Simulation summary

The reaction O-WCl4* + Si2H6 → O-WHCl3* + SiH2(SiH3)Cl (ligand swap with a co-reactant; following O-H* + WCl5 → O-WCl4* + HCl; the grafted W is bonded to one O and one OH of the surface) on α-cristobalite SiO2(101) with 4.9 single silanols per nm² (1.63 nm² cell) was studied in r²SCAN+rVV10 (remark: the reference surface relaxed to a lower form), where its TS distance between the W and H atoms that become bonded equals 1.81 angstrom, its TS distance between the Si and Cl atoms that become bonded equals 2.43 angstrom, its transition-state interatomic distance of the H–Si bond broken in the reaction equals 1.69 angstrom, its transition-state interatomic distance of the W–Cl bond broken in the reaction equals 2.50 angstrom and its lower bound on the imaginary frequency of the transition state equals 203 cm-1. Within LAK on r²SCAN geometries, an O atom (bonded to 1 In and 2 Ga; 2.77 Å from the defect) at an O vacancy with one H 2.9 Å away (charge -1; as H on metal; the missing O was bonded to 1 In and 2 Ga; the metals nearest to the vacant site are Ga at 1.4 Å, Ga at 1.6 Å, In at 2.2 Å, Ga at 2.8 Å and Ga at 3.5 Å) in amorphous In-Ga-Zn oxide (In:Ga:Zn = 2:3:1) (remark: such values missed their lab check; a learned potential made the glass; metals trap two of the electrons, and in HSE06 such forms are almost never as stable as charge +1) is found to have a ¹⁷O QCC (C_Q) of 4.53 MHz. Within ωB97M-V//ωB97X-D3(BJ), the reactant complex of the gas-phase insertion RhH(CO)4 + GeH2 → Rh(GeH3)(CO)4 (singlet) (remark: not checked against measurements) is found to have an enthalpy relative to the separated reactants at 298 K of -53.3 kJ/mol. Within r²SCAN+rVV10 on rescaled PBEsol geometries, the (2 4 3) surface of titanium nitride (TiN) (Fm-3m, no. 225) (unreconstructed, vicinal to N-ended (111), second lowest-energy edge termination in PBEsol at midway chemical potentials, whose least coordinated atom is N with 2 neighbours, stoichiometric) (remark: not checked against measurements) is found to have a work function of 6.58 eV. As measured, TiN (Fm-3m) has a work function of 3.9 eV (device electrode).